First-principles data

bct Sn (I4/mmm), (101) surface, 10.3 Å film
functional: r²SCAN+SOC
remark: doubtful
density of states within about 0.2 eV of the Fermi energy: 0.475 states/eV per atom

SrAl, (11-20) film, about 9 Å thick
functional: hybrid DFT (HSE06)
density of states within about 0.2 eV of the Fermi energy: 0.792 states/eV per atom

Au3AgCu2 (P4/mmm), (101) surface, 10.9 Å film
functional: DFT (r2SCAN)
density of states within about 0.2 eV of the Fermi energy: 0.294 states/eV per atom

BaAg2Ge2(100) slab (I4/mmm, tetragonal), 6.8 Å film
functional: DFT-PBEsol
density of states within about 0.2 eV of the Fermi energy: 0.508 states/eV per atom

Nb8Ni(110) slab (I4/mmm, tetragonal), 6.8 Å film
functional: r²SCAN+rVV10
density of states within about 0.2 eV of the Fermi energy: 1.151 states/eV per atom

Ru2AuAl3, (110)-oriented slab, about 11 Å thick (on the ordered crystal's own axes)
functional: optPBE-vdW
density of states within about 0.2 eV of the Fermi energy: 0.339 states/eV per atom

Ti5NiGa4(110) slab (P4/mmm, tetragonal), 7.8 Å film
functional: optB88-vdW
remark: doubtful
density of states within about 0.2 eV of the Fermi energy: 1.085 states/eV per atom

Ca2Cu2Ga, (100)-oriented slab, about 8 Å thick, with Cd for the outermost Ca
functional: AM05
density of states within about 0.2 eV of the Fermi energy: 0.559 states/eV per atom

Ti2GaN(11-20) slab (R3m, rhombohedral), 7.4 Å film
functional: DFT (LDA)
density of states within about 0.2 eV of the Fermi energy: 0.795 states/eV per atom

Sr2PdCuAs2(11-20) slab (P-6m2, hexagonal), 4.2 Å film
functional: r²SCAN+rVV10
remark: doubtful
density of states within about 0.2 eV of the Fermi energy: 0.737 states/eV per atom

La2PdAl6 (P-3m1, trigonal)
functional: hybrid DFT (HSE06)
density of states within about 0.2 eV of the Fermi energy: 0.475 states/eV per atom

Y2Co2Ga (Cmmm, orthorhombic)
functional: DFT-PBEsol
density of states within about 0.2 eV of the Fermi energy: 0.990 states/eV per atom
DOS spin polarization near EF: -5.29 %
shear modulus (VRH average): 40.34 GPa
Young's modulus (Voigt–Reuss–Hill average): 105.3 GPa
maximum local spin moment: 0.320 Bohr magnetons
Poisson's ratio νH in the Hill approximation: 0.305

ScNbC2(11-20) slab (P63/mmc, hexagonal), 4.8 Å film
functional: hybrid DFT (HSE06)
density of states within about 0.2 eV of the Fermi energy: 0.334 states/eV per atom

TiTaB3(001) slab (Cmcm, orthorhombic), 9.2 Å film
functional: HSE03
density of states within about 0.2 eV of the Fermi energy: 0.275 states/eV per atom

MgRhPdZn(110) slab (F-43m, cubic), 8.6 Å film
functional: WC
remark: doubtful
density of states within about 0.2 eV of the Fermi energy: 0.339 states/eV per atom

TiNi3Al4(100) slab (I4/mmm, tetragonal), 5.8 Å film
functional: DFT-PBEsol
density of states within about 0.2 eV of the Fermi energy: 0.952 states/eV per atom
maximum local spin moment: 0.000 Bohr magnetons

LaNi2Zn5 (Immm, orthorhombic)
functional: hybrid DFT (HSE06)
density of states within about 0.2 eV of the Fermi energy: 0.431 states/eV per atom

Nb2Sn(001) slab (I4/mmm, tetragonal), 4.5 Å film
functional: DFT (r2SCAN)
density of states within about 0.2 eV of the Fermi energy: 1.209 states/eV per atom

Au3SnBi3(10-11) slab (R-3, rhombohedral), 13.6 Å film
functional: hybrid DFT (HSE06)
density of states within about 0.2 eV of the Fermi energy: 0.344 states/eV per atom

fluorite protactinium(IV) oxide(111) slab, 12.5 Å film
functional: MS-PBEl
density of states within about 0.2 eV of the Fermi energy: 1.120 states/eV per atom

Ta6Nb(11-20) slab (R-3, rhombohedral), 12.3 Å film
functional: vdW-DF
density of states within about 0.2 eV of the Fermi energy: 1.399 states/eV per atom

Pd2AuZn (Fm-3m, cubic)
functional: DFT-PBEsol
density of states within about 0.2 eV of the Fermi energy: 0.270 states/eV per atom
mean Fermi speed: 7.530 10⁵ m/s

RuB (I41md), (110) surface, 9.0 Å film
functional: rMS-RPBEl
density of states within about 0.2 eV of the Fermi energy: 0.691 states/eV per atom

Ba3Sr2Ca (Cmmm), (100) surface, 9.9 Å film
functional: hybrid DFT (HSE06)
remark: doubtful
density of states within about 0.2 eV of the Fermi energy: 1.050 states/eV per atom

Ti2CuH2(100) slab (I4/mmm, tetragonal), 4.7 Å film
functional: DFT-PBEsol
density of states within about 0.2 eV of the Fermi energy: 0.834 states/eV per atom

Mn3Sb, (111)-oriented slab, about 9 Å thick
functional: DFT (LDA)
density of states within about 0.2 eV of the Fermi energy: 1.271 states/eV per atom
DOS spin polarization near EF: 7.04 %
maximum local spin moment: 2.041 Bohr magnetons

CaMnAsH(100) slab (P4/nmm, tetragonal), 3.8 Å film
functional: PBEsol+SOC
remark: doubtful: the k-mesh, or the interpolation on it, may be too coarse
density of states within about 0.2 eV of the Fermi energy: 0.613 states/eV per atom

Co2AgAl4(11-20) slab (R-3m, rhombohedral), 7.0 Å film
functional: optB86b-vdW
density of states within about 0.2 eV of the Fermi energy: 0.747 states/eV per atom
DOS spin polarization near EF: -37.94 %
maximum local spin moment: 1.064 Bohr magnetons

Pt2NiIn4(10-11) slab (R-3m, rhombohedral), 10.9 Å film
functional: DFT-PBEsol
density of states within about 0.2 eV of the Fermi energy: 0.517 states/eV per atom

BaZnBiSb (I4/mmm, tetragonal)
functional: SG4
density of states within about 0.2 eV of the Fermi energy: 0.192 states/eV per atom

NiAgZn4 (C2/m), (100) surface, 12.9 Å film
functional: r²SCAN+rVV10
density of states within about 0.2 eV of the Fermi energy: 0.309 states/eV per atom

Mg2Au2Ag3(100) slab (C2/m, monoclinic), 13.2 Å film
functional: MS0
density of states within about 0.2 eV of the Fermi energy: 0.273 states/eV per atom